## Ti impurity in a Σ5(001) twist boundary of FCC Cu, substitutional solute on the Cu site, 1.56 atoms nm⁻²
r2SCAN meta-GGA results
remark: the functionals differ on the solute's moment
magnetic moment of the Ti solute: 0.44 μB